Simulation summary

the reaction Al(CH3CH(CH2)CH3)3* → Al(CH3CH(CH2)CH3)2* + CH3CH(CH2)CH3* on Al/Ni-terminated NiAl(110) precovered with 12.2 Al per nm² (1.64 nm² cell) was studied in RPBE//rev-vdW-DF2, where its energy of the transition state relative to the gas-phase reactant equals 0.50 eV and its energy of the transition state less that on the clean surface, both relative to the gas equals -0.36 eV.
gaseous SiOBr (name: bromooxosilicon) was studied in PBE0-D3(BJ)//ωB97X-D3(BJ), where its adiabatic ionization energy equals 9.18 eV.
gaseous CoCl2(tmeda)⁺ (quintet, cation of: dichloro(tetramethylethylenediamine)cobalt) was studied in r2SCAN-D4//ωB97X-D3(BJ), where its electronic energy of the triplet relative to the quintet equals 0.36 eV.
Within vdW-DF2, HCl adsorbed on the clean Re(0001) surface (coverage 0.95 per nm², reacted: split into Cl (on Re) and H (on Re), 1 Cl-H bond opened) (remark: the same calculation in r2SCAN+rVV10 missed its lab check; other products may be lower) is found to have a reactive adsorption energy from the gas (negative if exothermic) of -1.74 eV.
Within PBE0-D3(BJ), the gas-phase reaction AlH3 + HF → AlH2F + H2 is found to have a reaction enthalpy at 298 K of -166.0 kJ/mol and a reaction entropy at 298 K and 1 bar of -10 J/(mol K).
Within r2SCAN meta-GGA, Td-TaIrTe4 (r2SCAN structure, axes a < b < c) (remark: without dispersion, so weakly bound layers or chains may lie too far apart; its Fermi surface is small, so slight doping could change this greatly) is found to have a ballistic conductance per area (across the (111) plane) of 0.0587 ×10¹⁵ S/m².
Co(C2H2N3)(H2O)5⁺ (aq) (octahedral, quartet, ligand bound by 1 ring N; ligand, in any protonation state: 1,2,4-triazole) was studied in B3LYP-D4/C-PCM with no outer waters, where its highest harmonic wavenumber equals 3828 cm-1.
Within PBE0-D3(BJ)/SMD//B3LYP-D4, the aqueous cleavage of the Si-Si bond of SiH2(OH)-Si(SiH3)3 (a cluster model of silicon) by F⁻ (3 further explicit waters, etchant at 1 mol/L, associative path) (remark: this method missed its lab check; the change with temperature is unreliable; B3LYP-D4 and ωB97M-V disagree, so the saddle may be misplaced) is found to have a log10 of the Eyring rate per bond in s⁻¹ (80 °C, 1 mol/L of etchant) of 4.4.
CaCu5-type SrCu5 ((10-10) top surface, current along [0001], single crystal with fully diffuse surfaces) was studied in r2SCAN + a Boltzmann size-effect model (remark: not checked against measurements; its bulk resistivity comes from a calculation that missed its lab check), where its square-wire resistivity at 295 K (5 nm wide) equals 17.3 μΩ cm, its square-wire resistivity at 295 K (10 nm wide) equals 11.9 μΩ cm and its square-wire resistivity at 295 K (20 nm wide) equals 9.23 μΩ cm.
the BiO + F⁻ channel of DEA to gaseous BiOF was studied in ωB97M-V//ωB97X-D3(BJ) (remark: not checked against measurements), where its thermochemical threshold energy at 0 K equals 0.57 eV.
An O atom (bonded to H and C; donating an H bond to F) of intact adsorbed acetic acid on am-Al2O3 with a surface F concentration of 7.2 at./nm² (coverage 0.90 per nm²) was studied in PBEsol ΔSCF on r2SCAN+rVV10 geometries (remark: its lab check passed, but had no case like this; one small patch, and a learned potential made the glass; the surface is metastable, as it has a lower form), where its core-level O 1s binding energy (from the vacuum level of the adsorbate-free surface, calibrated to one measured line) equals 541.06 eV and its core-level O 1s binding-energy shift (relative to the substrate's own line) equals 3.32 eV.
Within optB88-vdW//r2SCAN+rVV10, a full inhibitor layer of CF3C2H4SH (bound by CF3C2H4SH + OH* → C3H4SF3* + H2O) on OH-terminated amorphous SiO2 (4.1 OH nm⁻²) (1.45 nm² cell, 3.4 molecules per nm²) (remark: r2SCAN+rVV10 missed its lab check on layers' densities and losses; one patch of a glass that a learned potential made; the full layer is unfavourable at 200 °C and 100 Pa; the slab has a lower form; this layer may not form) is found to have a mean reaction energy per molecule of 0.26 eV and a reaction energy of putting back the most weakly held molecule of 0.29 eV.
Within BEEF-vdW on rescaled rev-vdW-DF2 geometries, Ge in place of one Si atom 4.5 Å below the Si-terminated IrSi(011) surface (axes b < a < c) (remark: the same calculation in rev-vdW-DF2 missed its lab check on pure metals) is found to have a substitution energy (Ge taken from solid Ge, Si returned to solid Si) of 0.90 eV.
Within r2SCAN-D4//ωB97X-D3(BJ), the gas-phase dissociative ionization e⁻ + MoO2Cl(OMe) → MoOCl(OMe) + O⁺ + 2 e⁻ (remark: not checked against measurements) is found to have a thermochemical threshold energy at 0 K of 20.33 eV.
the wet-etch step in which HCl in water breaks the Ge-Si bond of the SiGe cluster model Ge(SiH3)(OH)2-SiH3 (3 further explicit waters, etchant at 1 mol/L, its parts already together, direct path with no adduct) was studied in r2SCAN-D4/SMD//B3LYP-D4 (remark: this method missed its lab check), where its Gibbs energy of the reactant complex relative to the separated reactants (25 °C) equals 7.7 kJ/mol, its Gibbs energy of the first transition state relative to the separated reactants (Ge-Cl forms and Ge-Si breaks, 25 °C) equals 142.2 kJ/mol, its Gibbs energy of the intermediate relative to the separated reactants (with the bond broken and a new group on the center, 25 °C) equals 135.9 kJ/mol and its Gibbs energy of the product complex relative to the separated reactants (25 °C) equals -18.6 kJ/mol.
the gas-phase dissociation MoOCl(OMe) → MoCl(OMe) + O was studied in B2GP-PLYP-D3(BJ)//ωB97X-D3(BJ) (remark: not checked against measurements), where its bond dissociation energy at 0 K equals 6.94 eV.
The band of the antisymmetric N-H stretch of weakly hydrogen-bonded NH2 bonded to Si (one mode per cell) at the reacting site after the step N-MoCl4* + NH3 → N-MoCl3(NH2)* + HCl (earlier: MoCl5 binds at N-H and loses Cl as HCl; one surface proton had also moved) on β-Si3N4(0001) surface terminated with 6.0 NH2 and 6.0 NH per nm² (1.5 nm² cell) was studied in rev-vdW-DF2 (remark: the product may have lower forms), where its mean length of the stretching bonds equals 1.022 Å.
adsorption of SiCl4 on fluorinated wurtzite ZnO(0001) carrying 5.6 bridging F per square nanometre (coverage 0.92 per nm², intact) was studied in r2SCAN+rVV10 (remark: the slab has an unscreened polarization field; at best metastable, as a reacted form is lower in r2SCAN+rVV10; a bond of the surface opens), where its net Bader charge on the adsorbate equals 0.20 e and its vacuum level shift on adsorption equals -0.01 eV.
A surface Ti atom (bonded to 8 Si, and to N of the adsorbate; 0.1 Å above the adsorbate-free surface's top heavy atom; one of 2 alike) beside reacted SiH2(NHtBu)2 (split into C8H21N2Si (on Si and Ti) and H (on Si)) on bare TiSi2 (001) substrate (C54 phase) (coverage 0.64 per nm²) was studied in PBEsol ΔSCF on r2SCAN+rVV10 geometries (remark: its lab check passed, but had no case like this; the thin slab distorts; the surface is metastable, as it has a lower form; its calibration, in a metal, may not carry over; other products may be lower), where its core-level Ti 2p3/2 binding energy (from the Fermi level, calibrated to one measured line) equals 454.04 eV.
Sn on Ga's site next to interstitial O in β-Ga2O3 (space group C2/m) (charge -1, on the O site with 3 Ga at 1.84 to 1.94 Å and the Ga site with 6 O at 1.94 to 2.07 Å, atom: O with 2 Ga at 1.95 to 2.00 Å, 1 Sn at 2.07 Å and 3 O at 2.36 to 2.54 Å, part of the defect) was studied in PBEsol ΔSCF on r2SCAN geometries (remark: such values missed their lab check), where its core-level O 1s binding-energy shift (relative to the mean over O's sites in the perfect crystal) equals -1.64 eV.
Within HSE06 on r2SCAN+rVV10 geometries, monoclinic P21/c ZrO2 with 3.12% cation-site Sr doping and 1.56% of O sites vacant for charge compensation (clamped to the polar phase's (111) plane at +3% biaxial strain, in its own lowest orientation, one quasi-random Zr31SrO63 cell) (remark: not checked against measurements) is found to have an energy relative to the polar Pca21 film of -42.3 meV per formula unit.
Within optB88-vdW//r2SCAN+rVV10, the reaction O-H* + Ru(EtCp)(NC4H4) → O-Ru(EtCp)* + pyrrole (Ru(EtCp)(NC4H4) = (ethylcyclopentadienyl)(pyrrolyl)ruthenium) on native copper oxide modeled as Cu2O(100) with 5.6 bridging OH nm⁻² (1.43 nm² cell) (remark: not checked against measurements) is found to have a reaction energy (from the separated reactants to the adsorbed products) of -0.18 eV, a reaction energy (from the separated reactants to the separated products) of 0.06 eV and a desorption energy of the gaseous product of 0.24 eV.
An In atom (bonded to 5 O; to 6 O without the defect; 2.58 Å from the defect) at an O vacancy (charge 0; the missing O was bonded to 2 In and 1 Ga; nearest metals Ga at 1.6 Å, In at 1.9 Å, In at 2.6 Å, Zn at 2.7 Å and Zn at 2.9 Å) in amorphous In-Ga-Zn oxide (In:Ga:Zn = 2:1:1) was studied in HSE06 on r2SCAN geometries (remark: such values missed their lab check, which had only other elements; a learned potential made the glass), where its quadrupole coupling C_Q of ¹¹⁵In equals -246 MHz.
Within r2SCAN+rVV10, a free-standing (101) film of 8 cation layers cut from polar orthorhombic (Pca21) ZrO2 (polar axis c, with 2 H2O taken up on each face per 37 Å² cell) (remark: not checked against measurements; it may have no barrier to the lower form; only metastable) is found to have a mean bond length of O bound to 2 cations (at the polarization's negative face) of 1.96 Å, a mean Bader charge of O bound to 2 cations (at the polarization's negative face) of -1.23 e, a mean bond length of O bound to 3 cations (at the polarization's negative face) of 2.12 Å, a mean Bader charge of O bound to 3 cations (at the polarization's negative face) of -1.32 e, a mean bond length of OH bound to 1 cation (at the polarization's negative face) of 2.05 Å and a mean Bader charge of OH bound to 1 cation (at the polarization's negative face) of -0.68 e.